Calculated properties

## baddeleyite-type hafnia, Sc(Hf)–Si(Hf) complex, charge -2, spin 1/2, about C1 symmetry, nucleus: Hf with 7 O at 2.03 to 2.25 Å, 3.44 Å from the atom with the most spin
DD-PBE0 on HSE06 geometries results
remark: the isotropic part lacks core polarization
Hf-177 isotropic HFCC: 14.6 MHz
¹⁷⁷Hf anisotropic hyperfine parameter b (A∥ = a + 2b): 0.98 MHz

## aluminum nitride, Hf(Al)–H(i) complex, charge -1, spin 1/2, about C1 symmetry, nucleus: Hf with 1 H at 1.86 Å and 4 N at 2.03 to 2.15 Å, part of the defect and with the most spin
PBEsol on HSE06 geometries results
remark: hardly checked against measurements for such a metal; the orbital term is left out, and may be large; the isotropic part lacks core polarization
Hf-177 isotropic HFCC: 107 MHz
¹⁷⁷Hf anisotropic hyperfine parameter b (A∥ = a + 2b): 20.2 MHz

## ordered Hf0.5Zr0.5O2 [No. 7], Al(Hf)–F(O) complex, polar orthorhombic phase, Hf and Zr in alternate (001) planes, charge -1, spin 1/2, on the O site with 2 Hf and 1 Zr at a mean 2.11 Å, about C1 symmetry, nucleus: Hf with 7 O at 2.06 to 2.33 Å, 3.26 Å from the atom with the most spin
PBEsol on HSE06 geometries results
remark: hardly checked against measurements for such a metal; the isotropic part lacks core polarization
Hf-177 isotropic HFCC: -2.69 MHz
¹⁷⁷Hf anisotropic hyperfine parameter b (A∥ = a + 2b): 2.54 MHz

## zircon-type hafnium silicate, Ni(Hf) defect, charge -1, spin 3/2, about Cs symmetry, nucleus: Hf with 8 O at 2.10 to 2.29 Å, 3.5 Å from the atom with the most spin, mean of 2 alike
r²SCAN on HSE06 geometries results
remark: hardly checked against measurements for such a metal; the isotropic part lacks core polarization
Hf-177 isotropic HFCC: -2.75 MHz
¹⁷⁷Hf anisotropic hyperfine parameter b (A∥ = a + 2b): 0.14 MHz

## hexagonal lanthana [No. 164], Hf(La)–V(La) complex, charge -1, spin 1/2, about C1 symmetry, nucleus: Hf with 6 O at 2.07 to 2.15 Å, part of the defect, 3.37 Å from the atom with the most spin
HSE06 results
remark: this charge is never the stable one; not fully relaxed; the isotropic part lacks core polarization
Hf-177 isotropic HFCC: -13.1 MHz
¹⁷⁷Hf anisotropic hyperfine parameter b (A∥ = a + 2b): 0.82 MHz